- (10-13)-oriented LaAl2Ge2 surface (space group #164): r²SCAN specific surface energy 0.8 J/m2
- (221)-oriented Li2FeAlO4 surface (space group #20): r²SCAN+U (remark: may be polar) specific surface energy 1.4 J/m2
- (100)-oriented Na7Sr8Mn8FeH48 surface (space group #1): r²SCAN specific surface energy 0.4 J/m2
- (20-1)-oriented Ni3Ge4 surface (space group #12), NM calculation: r²SCAN specific surface energy 1.2 J/m2
- (01-15)-oriented LiNbO3-type ZnGeO3 surface: r²SCAN specific surface energy 1.2 J/m2
- 2H-MoSeS (space group P63mc), (0001) surface: r²SCAN+rVV10 specific surface energy 0.2 J/m2
- (01-1)-oriented Cu7V6O19 surface (space group #2): r²SCAN+U+rVV10 specific surface energy 0.7 J/m2
- Ag8Cd3Ge4TaTe12Se4 (space group Cm), (20-1) surface: r²SCAN+rVV10 specific surface energy 0.3 J/m2
- (113)-oriented ScRh2Sn2 surface (space group #129): r²SCAN specific surface energy 0.7 J/m2
- (0001)-oriented Bi surface (space group #191): r²SCAN specific surface energy 0.3 J/m2 [expt.: Bi (phase not stated): mean surface energy 0.5 J/m² (513 K)]
- (101)-oriented chalcopyrite ZnSnP2 surface: r²SCAN+rVV10 specific surface energy 0.9 J/m2
- (01-15)-oriented Hg2In2S surface (space group #166): r²SCAN+rVV10 specific surface energy 0.5 J/m2
- TmPt3Si2 (space group Imma), (110) surface: r²SCAN specific surface energy 1.1 J/m2
- (1-10)-oriented Sr8LaZr7O24 surface (space group #2): r²SCAN specific surface energy 1.1 J/m2
- (001)-oriented Cu2MgSiSe3S surface (space group #8): r²SCAN specific surface energy 0.3 J/m2
- ZnAl2S4 (space group Fd-3m), (100) surface: r²SCAN (remark: may be polar) specific surface energy 0.9 J/m2
- (10-10)-oriented V4SiC3 surface (space group #194): r²SCAN specific surface energy 1.7 J/m2
- YPdGa2 (space group Cmcm), (021) surface: r²SCAN+rVV10 specific surface energy 1.6 J/m2
- (133)-oriented BaPd2Zn2 surface (space group #70): r²SCAN specific surface energy 0.8 J/m2
- (111)-oriented Eu2Zn2P3 surface (space group #12): r²SCAN+rVV10 specific surface energy 0.9 J/m2
- (11-1)-oriented Cu2ScO4 surface (space group #15): r²SCAN specific surface energy 1.5 J/m2
- (017)-oriented Pd4Ag3 surface (space group #71): r²SCAN specific surface energy 1.2 J/m2
- (130)-oriented YMg2Pt surface (space group #63): r²SCAN specific surface energy 1.1 J/m2
- (10-11)-oriented Sb3AsSe6 surface (space group #146): r²SCAN specific surface energy 0.2 J/m2
- (102)-oriented Ba3Pt2Zn surface (space group #62): r²SCAN specific surface energy 0.5 J/m2
- SrCa7Zn24O32 (space group P1), (1-10) surface: r²SCAN specific surface energy 0.7 J/m2
- (331)-oriented MgCu4Sn-type GdMgNi4 surface: r²SCAN specific surface energy 1.8 J/m2
- (210)-oriented ordered ZnTe0.25Se0.75 surface (space group #215): r²SCAN+rVV10 specific surface energy 0.8 J/m2
- Ag4TeSe (space group P21), (100) surface: r²SCAN specific surface energy 0.3 J/m2
- (20-3)-oriented Y8Sc7CrO24 surface (space group #2): r²SCAN specific surface energy 1.4 J/m2
- (100)-oriented ordered ZnTe0.2Se0.8 surface (space group #82): r²SCAN+rVV10 specific surface energy 0.7 J/m2
- (01-12)-oriented Y2Ni15Cu2 surface (space group #166): r²SCAN specific surface energy 2.1 J/m2